We ran HSE06 hybrid DFT on a 2D sheet of ordered In0.5Ga0.5S0.5Se0.5 and found that its ionization energy is 6.25 eV. We ran r²SCAN+rVV10 on a sheet of Ge2SeTe (+2% uniaxial strain in its plane, at right angles to a shortest lattice vector, other dimensions held) and found that its ionization energy is 4.43 eV. When a 2D sheet of MoS2 (uniaxial strain of +3% parallel to the shortest primitive vector) is calculated with revPBE, the ionization energy is 5.75 eV. When a 2D sheet of CdF2 is calculated with DFT-LDA, the ionization energy is 9.02 eV. We ran HSE03 on a 2D sheet of ordered Hf0.75Zr0.25Se2 (uniaxial strain of +3% parallel to the shortest primitive vector) and found that its ionization energy is 6.03 eV. When a 2D sheet of ordered InTe0.5Se0.5 (-1% in-plane uniaxial strain perpendicular to the shortest lattice vector) is calculated with HSE06 hybrid DFT (remark: doubtful), the ionization energy is 5.68 eV. We ran HSE06@PBE on a 2D sheet of GeSe (strained +1.6% along both in-plane axes) and found that its ionization energy is 4.69 eV. We ran DFT (PBEsol) on a sheet of In3GaTe4 (on the lattice of In3GaSe4) (remark: doubtful) and found that its ionization energy is 4.61 eV.